Computed values

Task: estimate the r2SCAN+rVV10 result for C4H4O2 (P21).
Answer: theoretical bandgap energy 3.9 eV

Task: estimate the r2SCANh result for BaOsF₆ (R3̄m).
Answer: theoretical bandgap energy 1.7 eV

Q: What does PBEsol give for a freestanding sheet of WReSe₄?
A: The theoretical bandgap energy is 0.0 eV.

Q: What does PBEsol give for PdSn₃P₄ (Fmm2)?
A: The theoretical bandgap energy is 0.0 eV.

Q: What does LDA+SOC give for La2PAs (P4/mmm)?
A: The theoretical bandgap energy is 0.0 eV.

Task: estimate the r²SCAN result for Hf₂PtGe (P2₁/m) (+1.5% biaxial strain in the (001) plane).
Answer: theoretical bandgap energy 0.0 eV

Q: What does r²SCAN give for CaYB2S6 (R-3) (at 1.5 GPa)?
A: The theoretical bandgap energy is 0.0 eV.

Q: What does RS-DDH give for Rb4HfSe4 (I-42m) (+1.5% biaxial strain in the (001) plane)?
A: The theoretical bandgap energy is 4.2 eV.